Computed values

Formula  Space group  Method  Result
Pr8C8Cl5  P21/c  r²SCAN  Drude plasma frequency 2.94 eV; rms band velocity at the Fermi level 5.53 ×10⁵ m/s; ρ·λ 33.8 ×10⁻¹⁶ Ω m²; lowest free-carrier plasma energy 0.42 eV; maximum plasma frequency 4.54 eV; resistivity–mean free path product along the best axis 15.1 ×10⁻¹⁶ Ω m²
MnVSb2O8  #65  r2SCAN+U  maximum sphere-projected spin moment 3.39 Bohr magnetons